Sr3Ca2Bi2O2 (space group P-4m2) by MS2 (remark: doubtful: it includes the strain energy of another functional's geometry) -> mixing enthalpy with respect to P4/mmm Sr5Bi2O2 and P4/mmm Ca5Bi2O2 30.16 meV per atom